Calculated properties

- gallium monophosphide (GaP), v_P–Mg_Ga, charge -2, atom: P with 3 Ga at 2.32 to 2.34 Å and 1 Mg at 2.52 Å, 2.5 Å from the defect: r2SCAN ΔSCF (remark: such values missed their lab check, which had only other elements; one k-point can split like atoms by about 0.3 eV) EB(P 2p) − EB(P 2p, perfect crystal) -1.07 eV, initial-state P 2p binding-energy shift with respect to the pristine crystal -1.11 eV, final-state contribution to the P 2p core-level shift relative to the perfect crystal 0.04 eV
- molybdenite (moly disulfide) [P6_3/mmc], P_S–F_S, 2H polytype, at the measured lattice, charge 0, atom: P with 3 Mo at 2.41 to 2.44 Å and 1 S at 3.12 Å, part of the defect: PBEsol ΔSCF on r2SCAN geometries (remark: such values missed their lab check, which had only other elements) ΔEB(P 2p) relative to P_S (q = -1) 0.43 eV
- indium monophosphide (InP), v_P–C_P, charge 0, atom: P with 4 In at 2.53 to 2.59 Å, 4.2 Å from the defect: r2SCAN ΔSCF (remark: such values missed their lab check, which had only other elements; one k-point can split like atoms by about 0.3 eV) EB(P 2p) − EB(P 2p, perfect crystal) 0.15 eV, initial-state P 2p binding-energy shift with respect to the pristine crystal 0.19 eV, final-state contribution to the P 2p core-level shift relative to the perfect crystal -0.04 eV